{"compound": "AlScO₃", "space_group": "#8", "method": "PBEsol", "d_avg (Sc site to first-shell neighbours) [Å]": 2.028}
{"compound": "Sc₂SeTe₂", "space_group": "#8", "method": "PBE+D3(BJ)", "d_avg (Sc site to first-shell neighbours) [Å]": 2.823}